Calculated properties

compound & case & method & remark & net Bader charge per unit area of the lower Cu [e/nm²] & Bader charge transfer per unit area, Ta2ON (positive when the Ta2ON donates electrons) [e/nm²] & upper copper net Bader charge per unit area [e/nm²] \\
\hline
fcc Cu(111) leads across roughly 10 Å of liquid-quenched Ta2ON & lowest-energy pick from 3 small samples, bottom up, close-packed rows parallel, leads twinned with respect to each other & r2SCAN meta-GGA & a learned potential made the glass & -2.8 & 7.1 & -4.2 \\